Computed values

Q: What does r2SCAN give for Zr2Ti3Ni4 [P21/c, No. 14]?
A: The mean Bader charge (Zr) is 1.46 e, the mean Bader charge (Ti) is 1.22 e and the mean Bader charge (Ni) is -1.64 e.

Task: estimate the r²SCAN+rVV10 result for FrCeCuTe3 [Cmcm, No. 63].
Answer: mean Bader charge (Fr) 0.78 e, mean Bader charge (Ce) 1.67 e, mean Bader charge (Cu) 0.18 e and mean Bader charge (Te) -0.88 e

Task: estimate the r2SCAN result for LiPdGeO4 [Imma, No. 74].
Answer: mean Bader charge (Li) 0.91 e, mean Bader charge (Pd) 1.24 e, mean Bader charge (Ge) 2.49 e and mean Bader charge (O) -1.16 e

Q: What does r2SCAN give for RbNaScF5 [C2/c, No. 15]?
A: The mean Bader charge (Rb) is 0.92 e, the mean Bader charge (Na) is 0.91 e, the mean Bader charge (Sc) is 2.25 e and the mean Bader charge (F) is -0.81 e.

Q: What does r²SCAN+rVV10 give for RbHg2PaBr6 [P21/c, No. 14]?
A: The mean Bader charge (Rb) is 0.86 e, the mean Bader charge (Hg) is 0.01 e, the mean Bader charge (Pa) is 2.43 e and the mean Bader charge (Br) is -0.55 e.

Q: What does r2SCAN give for Y2Pt3AgGa4 [P-4m2, No. 115]?
A: The mean Bader charge (Y) is 1.83 e, the mean Bader charge (Pt) is -1.56 e, the mean Bader charge (Ag) is -0.35 e and the mean Bader charge (Ga) is 0.34 e.

Task: estimate the r2SCAN result for Ta3VCr7Al [P3m1, No. 156].
Answer: mean Bader charge (Ta) 0.63 e, mean Bader charge (V) 0.27 e, mean Bader charge (Cr) -0.43 e and mean Bader charge (Al) 0.87 e

Q: What does r2SCAN give for WCrB2 [Amm2, No. 38]?
A: The mean Bader charge (W) is 0.79 e, the mean Bader charge (Cr) is 0.90 e and the mean Bader charge (B) is -0.84 e.

Q: What does r²SCAN+rVV10 give for Sc3I7Cl [Cm, No. 8]?
A: The mean Bader charge (Sc) is 1.74 e, the mean Bader charge (I) is -0.63 e and the mean Bader charge (Cl) is -0.79 e.

Task: estimate the r²SCAN+rVV10 result for AlTe [P-3m1, No. 164].
Answer: mean Bader charge (Te) -1.34 e

Task: estimate the r2SCAN result for Zr3IrZn2 [P-3m1, No. 164].
Answer: mean Bader charge (Zr) 1.38 e, mean Bader charge (Ir) -2.40 e and mean Bader charge (Zn) -0.87 e

Task: estimate the r2SCAN result for La3P2O [Pnma, No. 62].
Answer: mean Bader charge (La) 1.69 e, mean Bader charge (P) -1.85 e and mean Bader charge (O) -1.37 e

Task: estimate the r²SCAN+U result for Fe2(SeO3)3·H2O [P21/c, No. 14].
Answer: mean Bader charge (Fe) 2.00 e, mean Bader charge (H) 0.63 e, mean Bader charge (Se) 2.13 e and mean Bader charge (O) -1.16 e

Q: What does r²SCAN+U give for Na3U4O12 [R-3, No. 148]?
A: The mean Bader charge (Na) is 0.89 e, the mean Bader charge (U) is 2.92 e and the mean Bader charge (O) is -1.19 e.

Task: estimate the r2SCAN result for TlNiPaS3 [Cmcm, No. 63].
Answer: mean Bader charge (Tl) 0.67 e, mean Bader charge (Ni) 0.28 e, mean Bader charge (Pa) 2.19 e and mean Bader charge (S) -1.05 e

Q: What does r2SCAN give for LaTiAs2 [R-3m, No. 166]?
A: The mean Bader charge (La) is 1.53 e, the mean Bader charge (Ti) is 1.51 e and the mean Bader charge (As) is -1.52 e.